Calculated properties

Within PBEsol, Ti2SiGe (space group No. 10) (-1.5% biaxial strain in the (001) plane) (remark: without LO-TO splitting) is found to have a highest phonon wavenumber at q = 0 (without LO–TO splitting) of 366 cm^-1.
Within GW (G0W0 from PBEsol), MgCdZn2O4 (space group Pm) (+4.5% shear strain between [100] and [010]) is found to have a calculated E_g (direct) of 1.705 eV.
Within PET-MAD-S 1.6 (machine-learned potential), CdHgSSe (space group R3m) (at 4 GPa) (remark: without LO-TO splitting) is found to have a highest phonon wavenumber at q = 0 (without LO–TO splitting) of 268 cm^-1.
Within rVV10, SnCdSe2Te (space group No. 160) (on the lattice of PbSnSe2Te) is found to have a calculated band gap E_g of 0.00 eV.
Ca2ZrSnO6 (space group P4/mmm) was studied in AM05, where its calculated band gap E_g equals 3.33 eV.
Within PBEsol, Cd4Se3Te (space group No. 156) is found to have an E_f of -0.50 eV per atom.
Within PBEsol, MgRu2 (space group Fd-3m) is found to have a C44 of 64.71 GPa, a maximum atom-resolved spin moment of 0.420 Bohr magnetons and a polycrystalline Poisson's ratio ν (Hill average) of 0.414.
tantalum pentoxide (space group No. 139) was studied in PBE, where its energy relative to the Cmmm phase equals 116.1 meV/atom.
Within PBE+D3(BJ), AlBNP (space group No. 187) (+2% uniaxial strain along [11-20]) is found to have a cell volume per atom of 14.3 Å³/atom.
Within LAK, Ti2CN (space group No. 123) (at 8 GPa) is found to have a cell volume per atom of 9.8 Å³/atom.
WTeO6 (space group No. 99) was studied in HSE06@PBE, where its calculated band gap E_g equals 1.88 eV.
Within PBE, SnSi7Ge8 (space group P-4m2) is found to have a calculated band gap E_g of 0.31 eV.
Within r2SCAN, PdCuNa4F8 (space group No. 2) (-1.2% biaxial strain in the (001) plane) is found to have a net magnetic moment μ of 0.07 Bohr magnetons per atom.
A sheet of ZnTeO4 was studied in PBEsol, where its IP equals 8.12 eV.
Within vdW-DF2, BC2N (space group No. 17) (at 4 GPa) is found to have a calculated band gap E_g of 2.64 eV. In the lab, BC2N (phase not stated) at ambient pressure shows a band gap of 2.1 eV (indirect, high-resolution EELS).
hafnium carbide (space group No. 194) was studied in PBE, where its DOS within ~0.2 eV of E_F equals 0.227 states/eV per atom.
MnNa2C2O6 (space group No. 14) was studied in PBE+U, where its cell volume per atom equals 13.0 Å³/atom.
Within LDA, MoTaV2O8 (space group No. 65) is found to have a net magnetic moment μ of 0.34 Bohr magnetons per atom.
Within PBE, Sn3GeO8 (space group No. 12) (+2% biaxial strain in the (001) plane) is found to have a hole effective mass (harmonic mean over directions) of 2.058 m_0.
ZnCdTe2 (space group No. 8) (-1.5% biaxial strain in the (001) plane) was studied in PBEsol, where its hole effective mass (harmonic mean over directions) equals 0.198 m_0, its E(ε) − E(0) equals 3.096 meV/atom and its average of the two in-plane principal stresses (tension taken as positive) equals -1.005 GPa.
Within PBE+D3(BJ), SnSSe (space group No. 8) (+1% uniaxial strain along [010]) (remark: doubtful) is found to have a hole effective mass (harmonic mean over directions) of 0.835 m_0.
Within GFN1-xTB (tight binding), a nanosheet of molybdenum diselenide (+2.4% uniaxial strain in its plane, at right angles to a shortest lattice vector) is found to have an electron effective mass m* of 0.59 m_0.
Within PBE, rock salt lanthanum phosphide (-1.2% biaxial strain in the (001) plane) is found to have a minimum optical phonon frequency ω_min at the Γ point (imaginary modes negative) of 142.4 cm^-1.
WMo2S4Se2 (space group P3m1) (+1.5% uniaxial strain along [1-100]) was studied in rev-vdW-DF2, where its ⟨ε_⊥⟩ equals -0.353 %.